First-principles data

monoclinic N3 Ti2 V1 (P2₁/m); optB88-vdW (remark: doubtful: it includes the strain energy of another functional's geometry); formation energy: -1.91 eV per atom
Ag2HgI4 (I-4), neutral Ag vacancy (site 1 of 2), 35-atom cell, from the pure elements; LDA (remark: doubtful: it includes the strain energy of another functional's geometry); formation energy E_f: 0.80 eV
monoclinic YS₂ (yttrium disulfide) (P2₁/c), (001) face, 11.6-Å-thick slab; HSE06; calculated direct gap E_g,dir: 2.315 eV
cubic Ag1 Mg2 Ni1 (Fm3̄m), neutral V_Mg, 32-atom cell, chemical potentials of the pure elements; LDA; formation energy E_f: 2.21 eV
orthorhombic Bi1 H1 O6 Se2 (Cmc2₁), isolated sheet, thickness of 2 layers; HLE16 (remark: doubtful); electron affinity: 4.18 eV
tetragonal Co2 Si2 Zr1 (I4/mmm), Sc_Co, 1 of 10 replaced; r2SCAN+rVV10; electronic density of states near the Fermi level (within about 0.4 eV): 0.500 states/eV per atom
(100)-oriented orthorhombic Al1 Pd2 surface (Pnma), 8.1-Å-thick slab; r²SCAN; electron work function: 4.29 eV
orthorhombic Nb1 S2 Se6 W3 (Imm2), Al_W (next to 6 Se), 1 of 6 replaced; r2SCAN+D3(BJ); a: 3.342 angstrom; unit-cell parameter b: 25.39 angstrom; c-axis lattice parameter: 5.800 angstrom; ⟨d_NN⟩ (dopant site, 6-fold coordination): 2.539 angstrom; volume change per atom: 1.663 %